Calculated properties

Crystal  Symmetry  Functional  B$_{0}$ [GPa]
Ca3SSe2  Immm  PET-OMat-S (machine-learned potential)  50